Computed values

Compound	Space group	System	Theory	Remark	Result
CH₃F₂NOS	No. 2	(100) plane strained biaxially by +1%	r2SCAN+D3(BJ)	-	ΔE vs. the undeformed cell 0.124 meV per atom; mean in-plane stress (negative in compression) 0.181 GPa
Ba4Zr3S10	I4/mmm	-3% uniaxial strain along [110]	CHGNet 0.3.0 (machine-learned potential)	-	ΔE vs. the undeformed cell 3.263 meV per atom; σ (uniaxial, tension positive) -1.181 GPa
Zr₂SiC	No. 194	(0001) plane strained biaxially by +1%	MACE-MPA-0 (machine-learned potential)	-	ΔE vs. the undeformed cell 2.827 meV per atom; mean in-plane stress (negative in compression) 2.739 GPa
Ti₂CoNiSi₂	No. 160	(0001) plane strained biaxially by +1%	DFT-r2SCAN	-	ΔE vs. the undeformed cell 1.879 meV per atom; mean in-plane stress (negative in compression) 2.081 GPa
RuZr5N5	C2/m	+1.5% uniaxial strain along [100]	DFT-r2SCAN	doubtful	ΔE vs. the undeformed cell 1.352 meV per atom
BaZnSb₂	No. 129	(001) plane strained biaxially by +0.8%	PET-OMAD-S (machine-learned potential)	-	ΔE vs. the undeformed cell 0.915 meV per atom; mean in-plane stress (negative in compression) 0.624 GPa
NaSrSb	No. 194	under uniaxial strain of +1% in the [11̄00] direction	AM05	-	ΔE vs. the undeformed cell 0.157 meV per atom; σ (uniaxial, tension positive) 0.178 GPa
Nb₆FeBi₂	No. 189	(112̄0) plane strained biaxially by -4.5%	MACE-MPA-0 (machine-learned potential)	-	ΔE vs. the undeformed cell 38.99 meV per atom; mean in-plane stress (negative in compression) -5.827 GPa
ordered Si₀.₁₂₅Ge₀.₈₇₅	No. 115	uniaxial [001] strain of +3%, laterally clamped	Tersoff (force field)	-	ΔE vs. the undeformed cell 8.393 meV per atom; σ (uniaxial, tension positive) 3.958 GPa
EuSrTi₂O₆	No. 121	(001) plane strained biaxially by -1.5%	MACE-MPA-0 (machine-learned potential)	-	ΔE vs. the undeformed cell 5.234 meV per atom; mean in-plane stress (negative in compression) -4.647 GPa
Cd3MgS2Se2	Cmmm	+1% uniaxial strain along [010], other dimensions held	MACE-MPA-0 (machine-learned potential)	-	ΔE vs. the undeformed cell 0.733 meV per atom; σ (uniaxial, tension positive) 1.062 GPa
Ni₃HgAlGa	No. 47	(001) plane strained biaxially by +0.5%	MACE-MPA-0 (machine-learned potential)	-	ΔE vs. the undeformed cell 0.256 meV per atom; mean in-plane stress (negative in compression) 0.602 GPa
B20 ruthenium monosilicide	-	under uniaxial strain of +1.6% in the [110] direction	DFT-r2SCAN	-	ΔE vs. the undeformed cell 3.071 meV per atom; σ (uniaxial, tension positive) 4.700 GPa
TaCo	No. 221	(001) plane strained biaxially by -1%	EAM (force field)	not the ground state	ΔE vs. the undeformed cell -0.617 meV per atom; mean in-plane stress (negative in compression) 0.732 GPa
3C-elemental silver	-	(111) plane strained biaxially by +1.5%	MS-PBEl	doubtful: the k-mesh, or the interpolation on it, may be too coarse	ΔE vs. the undeformed cell 3.576 meV per atom; mean in-plane stress (negative in compression) 2.377 GPa
CuZnHgBSe₄	No. 82	uniaxial [100] strain of +1%, laterally clamped	DFT-PBEsol	-	ΔE vs. the undeformed cell 0.633 meV per atom; σ (uniaxial, tension positive) 1.040 GPa
PdNi2	P-3m1	-0.75% biaxial strain in the (0001) plane	MEAM (force field)	-	ΔE vs. the undeformed cell 1.636 meV per atom; mean in-plane stress (negative in compression) -2.864 GPa
Rh₈Ge	No. 139	ε_biax = +3% in the (110) plane, all other strains zero	CHGNet 0.3.0 (machine-learned potential)	-	ΔE vs. the undeformed cell 35.15 meV per atom; mean in-plane stress (negative in compression) 12.21 GPa
hexagonal delafossite ScCuO₂	-	[112̄0], [11̄00] shear strain component = +4.5%	MACE-MPA-0 (machine-learned potential)	-	ΔE vs. the undeformed cell 5.684 meV per atom; shearing stress 3.078 GPa
calcium pyroniobate	No. 12	(001) plane strained biaxially by +2%	MACE-MPA-0 (machine-learned potential)	-	ΔE vs. the undeformed cell 3.659 meV per atom; mean in-plane stress (negative in compression) 1.708 GPa
ordered Mg₀.₂₅Hg₀.₇₅S	No. 160	ε_biax = +4.5% in the (112̄0) plane, all other strains zero	DFT-PBEsol	-	ΔE vs. the undeformed cell 36.90 meV per atom; mean in-plane stress (negative in compression) 4.899 GPa
corundum-type indium sesquioxide	No. 167	under uniaxial strain of -4.5% in the [11̄00] direction	DFT-r2SCAN	-	ΔE vs. the undeformed cell 16.88 meV per atom; σ (uniaxial, tension positive) -9.096 GPa
Ag₂CuAl₅	No. 65	(010) plane strained biaxially by -0.75%	PET-MAD-S 1.6 (machine-learned potential)	-	ΔE vs. the undeformed cell 1.028 meV per atom; mean in-plane stress (negative in compression) -1.434 GPa
Li₂BaCd₂Ge₂	No. 166	uniaxial [11̄00] strain of +2%, laterally clamped	CHGNet 0.3.0 (machine-learned potential)	-	ΔE vs. the undeformed cell 1.432 meV per atom; σ (uniaxial, tension positive) 1.003 GPa
Te₂Se	No. 160	(0001) plane strained biaxially by -2.4%	PET-OMat-S+D3(BJ) (machine-learned potential)	-	ΔE vs. the undeformed cell 8.657 meV per atom; mean in-plane stress (negative in compression) -1.984 GPa
A15 Ta₃Au	-	(111) plane strained biaxially by -3%	DFT-r2SCAN	doubtful	ΔE vs. the undeformed cell 21.75 meV per atom
Co₂PtNi	No. 38	ε_biax = -4.5% in the (100) plane, all other strains zero	EAM (force field)	-	ΔE vs. the undeformed cell 78.94 meV per atom; mean in-plane stress (negative in compression) -27.43 GPa
Bi₂O₂ClBr	-	freestanding sheet, biaxially strained in plane by -2%	DFT-PBEsol	-	ΔE vs. the undeformed cell 8.786 meV per atom; mean in-plane 2D stress (positive = tensile) -2.860 N/m
Ba₂SnGeO₆	No. 123	(001) plane strained biaxially by +1.2%	rigid-ion Morse (force field)	-	ΔE vs. the undeformed cell 2.908 meV per atom; mean in-plane stress (negative in compression) 2.921 GPa
In₆GaBi	No. 123	(100) plane strained biaxially by -1.5%	DFT-r2SCAN	doubtful	ΔE vs. the undeformed cell 1.198 meV per atom
Pb₃SnS₄	No. 25	under uniaxial strain of +2.4% in the [010] direction	rev-vdW-DF2	-	ΔE vs. the undeformed cell 2.556 meV per atom; σ (uniaxial, tension positive) 1.287 GPa
beta-cristobalite silicon dioxide	No. 122	[100], [001] shear strain component = +6.75%	DFT-r2SCAN	-	ΔE vs. the undeformed cell 6.061 meV per atom; shearing stress 2.081 GPa